We ran DFT-PBEsol on LaAgZnAs2 (P3m1) and found that its softest optical mode frequency at q = 0 (negative if unstable) is 54.69 cm⁻¹. When YOCl (P4/nmm, #129) (same cell size and shape as CeOCl) is calculated with MACE-MPA-0 (machine-learned potential), the softest optical mode frequency at q = 0 (negative if unstable) is -36.75 cm⁻¹. When TaV2WCN3 (P3m1, #156) is calculated with PET-OMAD-S (machine-learned potential), the softest optical mode frequency at q = 0 (negative if unstable) is 92.57 cm⁻¹. We ran DFT-PBEsol on cesium sodium lead chloride (CsNaPb2Cl6) (P4/mmm, #123) and found that its softest optical mode frequency at q = 0 (negative if unstable) is -94.12 cm⁻¹. We ran PET-OMAD-S (machine-learned potential) on BaSrHg10 intermetallic (P6/mmm, #191) and found that its softest optical mode frequency at q = 0 (negative if unstable) is -27.35 cm⁻¹. We ran PET-OMAD-S (machine-learned potential) on Zn6Se5Te (R3) and found that its softest optical mode frequency at q = 0 (negative if unstable) is 48.34 cm⁻¹. We ran MACE-MPA-0 (machine-learned potential) on chromium manganese selenide (CrMnSe2) (Imm2, #44) and found that its softest optical mode frequency at q = 0 (negative if unstable) is 79.32 cm⁻¹. We ran GFN1-xTB (tight binding) on GeSi5N8 (Pm, #6) (+1.5% [010] uniaxial strain) and found that its softest optical mode frequency at q = 0 (negative if unstable) is 122.2 cm⁻¹. We ran EAM (force field) on W4Ag3 (Fmm2) and found that its softest optical mode frequency at q = 0 (negative if unstable) is 11.45 cm⁻¹. We ran PET-OMat-S (machine-learned potential) on zirconium molybdenum nitride (ZrMoN2) (R-3m, #166) and found that its softest optical mode frequency at q = 0 (negative if unstable) is 97.51 cm⁻¹. When lead hafnium hydride (PbHfH6) (C2/m, #12) is calculated with PET-MAD-S 1.6 (machine-learned potential), the softest optical mode frequency at q = 0 (negative if unstable) is -469.6 cm⁻¹. When BAs (P63/mmc, #194) is calculated with DFT (LDA), the softest optical mode frequency at q = 0 (negative if unstable) is 30.12 cm⁻¹.